DFT results

| Formula | Theory | Remark | Standard deviation over sites of the filled Kohn-Sham defect level (charge -1, as a hydroxyl beside two trapped electrons) [eV] |
|---|---|---|---|
| low-density amorphous InGaZnO4 (mass density 5.24 g/cm³) containing an H_i defect | r2SCAN | a learned potential made the glass; not checked against measurements; leaves out levels buried in the valence band; some of its traps are shallow in r2SCAN, and may ionise in a larger cell | 0.34 |